First-principles data

formula	space group	theory	c44 [GPa]	Poisson's ratio νH in the Hill approximation	longitudinal sound speed in the polycrystalline material [km s⁻¹]	transverse elastic wave velocity in the polycrystal [km s⁻¹]	ΘD (elastic) [K]
Ru3GaGe2	P6/mmm	DFT-PBEsol	81.75	0.375	5.360	2.398	317.1
Sc2PdCu	P4/mmm	PET-OMAD-S (machine-learned potential)	52.42	0.320	4.951	2.549	330.8